InTe in Fm-3m | DFT-HSE06 | near-Fermi-level density of states (DOS, window half-width ≈ 0.4 eV) 0.384 states/eV per atom
Y3RhIn2Al3 in No. 157, Si atom occupying an Al lattice site (SiAl), 1 in 9 | DFT-PBEsol | near-Fermi-level density of states (DOS, window half-width ≈ 0.4 eV) 0.398 states/eV per atom
ordered Sn0.25Si1.25Ge0.5C in No. 25, As atom occupying a C lattice site (AsC) (site 1 of 4), 1 in 16 | r2SCAN+D3(BJ)-ATM | near-Fermi-level density of states (DOS, window half-width ≈ 0.4 eV) 0.104 states/eV per atom
Nb2VB6 in No. 166 | rSCAN | near-Fermi-level density of states (DOS, window half-width ≈ 0.4 eV) 0.407 states/eV per atom
SrMgSc2Au4 in No. 166 | DFT-HSE06 | near-Fermi-level density of states (DOS, window half-width ≈ 0.4 eV) 0.513 states/eV per atom
CaCu3O4 in No. 223, neutral O vacancy (VO), 32-atom cell | DFT-HSE06 | near-Fermi-level density of states (DOS, window half-width ≈ 0.4 eV) 0.262 states/eV per atom
1T-HfTe2 in No. 164, Zr atom occupying a Hf lattice site (ZrHf), 1 in 9 | SOGGA | near-Fermi-level density of states (DOS, window half-width ≈ 0.4 eV) 0.283 states/eV per atom
TaMo7 in No. 123, neutral C at an interstitial site (C_i), 32-atom cell | DFT-r2SCAN | near-Fermi-level density of states (DOS, window half-width ≈ 0.4 eV) 0.549 states/eV per atom
NaIrPb2O6 in R3, neutral H interstitial, 40-atom cell | rMS-RPBEl | near-Fermi-level density of states (DOS, window half-width ≈ 0.4 eV) 0.368 states/eV per atom
Sr2Ag3InBi4 in No. 21 | vdW-DF-cx | near-Fermi-level density of states (DOS, window half-width ≈ 0.4 eV) 0.303 states/eV per atom
D88 Ti5Si3, Ru atom occupying a Ti lattice site (RuTi) (15-fold site), 1 in 20 | DFT-r2SCAN | near-Fermi-level density of states (DOS, window half-width ≈ 0.4 eV) 0.695 states/eV per atom
Pd3SeSTe4 in No. 8, Sb atom occupying a Te lattice site (SbTe) (site 1 of 4), 1 in 12 | DFT-r2SCAN | near-Fermi-level density of states (DOS, window half-width ≈ 0.4 eV) 0.427 states/eV per atom
ZrTiGe in No. 46 | MS2 | near-Fermi-level density of states (DOS, window half-width ≈ 0.4 eV) 0.644 states/eV per atom
Ti3VMn4 in No. 123, neutral antisite vanadium on the Ti sublattice (site 1 of 2), 32-atom cell | DFT-PBEsol (remark: doubtful: the average over energy may be far from the value at the Fermi level itself, and can even change the other way) | near-Fermi-level density of states (DOS, window half-width ≈ 0.4 eV) 0.919 states/eV per atom
LiNi2Si in No. 225, Ga atom occupying a Si lattice site (GaSi), 1 in 8 | r2SCAN+SOC | near-Fermi-level density of states (DOS, window half-width ≈ 0.4 eV) 0.535 states/eV per atom
SnSi6C in P3m1, neutral C-on-Si antisite (site 2 of 6), 32-atom cell | DFT-PBEsol (remark: doubtful: the k-mesh, or the interpolation on it, may be too coarse) | near-Fermi-level density of states (DOS, window half-width ≈ 0.4 eV) 0.205 states/eV per atom
Ti3Sn in No. 59 | vdW-DF-cx | near-Fermi-level density of states (DOS, window half-width ≈ 0.4 eV) 1.140 states/eV per atom
Sr2Mg3Ag2 in C2/m | DFT-PBEsol | near-Fermi-level density of states (DOS, window half-width ≈ 0.4 eV) 0.542 states/eV per atom
HfPd2In in P4/mmm, Ag substituting for In, under +1.6% of biaxial strain in the (001) plane (on the ordered crystal's own axes), 10% Ag | DFT-r2SCAN | near-Fermi-level density of states (DOS, window half-width ≈ 0.4 eV) 0.464 states/eV per atom
BaAg10Zn2 in P-1, neutral Zn-on-Ag antisite (site 1 of 6), 26-atom cell | DFT (LDA) | near-Fermi-level density of states (DOS, window half-width ≈ 0.4 eV) 0.325 states/eV per atom
CaLa2Bi9 in No. 123, neutral Bi self-interstitial (Bi_i), 24-atom cell | DFT-PBEsol (remark: doubtful) | near-Fermi-level density of states (DOS, window half-width ≈ 0.4 eV) 0.462 states/eV per atom
TiVNi2Ge4 in No. 139 | AM05 | near-Fermi-level density of states (DOS, window half-width ≈ 0.4 eV) 0.728 states/eV per atom
BiSbAs2 in No. 160, Te atom occupying an As lattice site (TeAs) (next to 3 Sb), 1 in 14 | DFT-r2SCAN | near-Fermi-level density of states (DOS, window half-width ≈ 0.4 eV) 0.263 states/eV per atom
Ta4GaC3 in No. 194, N atom occupying a C lattice site (NC) (site 1 of 2), 16.7% N | DFT-r2SCAN | near-Fermi-level density of states (DOS, window half-width ≈ 0.4 eV) 0.305 states/eV per atom
Ta9As2Te16 in P1, far pair | r2SCAN+rVV10+SOC | near-Fermi-level density of states (DOS, window half-width ≈ 0.4 eV) 0.402 states/eV per atom
V3Al in No. 223, Re atom occupying an Al lattice site (Re_Al), 25% Re | HISS+SOC | near-Fermi-level density of states (DOS, window half-width ≈ 0.4 eV) 0.789 states/eV per atom
PdPt2NiGe2 in No. 156, Au atom occupying a Pt lattice site (AuPt) (next to 4 Ge, 3 Pd and 3 Pt), 1 in 12 | TM | near-Fermi-level density of states (DOS, window half-width ≈ 0.4 eV) 0.347 states/eV per atom
LaMo2Si2C in P4/mmm | OFR2 | near-Fermi-level density of states (DOS, window half-width ≈ 0.4 eV) 0.515 states/eV per atom
V6Cr2Mo3In in No. 71 | HSE12s | near-Fermi-level density of states (DOS, window half-width ≈ 0.4 eV) 0.584 states/eV per atom
TiV3C2Ge2 in No. 156, neutral antisite Ge on the vanadium sublattice (Ge_V) (site 2 of 3), 32-atom cell | DFT-r2SCAN | near-Fermi-level density of states (DOS, window half-width ≈ 0.4 eV) 0.588 states/eV per atom
NbW3S7Te in P3m1, neutral S vacancy (site 1 of 7), 36-atom cell | BEEF-vdW | near-Fermi-level density of states (DOS, window half-width ≈ 0.4 eV) 0.255 states/eV per atom
MoAl5 in C2/c | r2SCAN-L | near-Fermi-level density of states (DOS, window half-width ≈ 0.4 eV) 0.268 states/eV per atom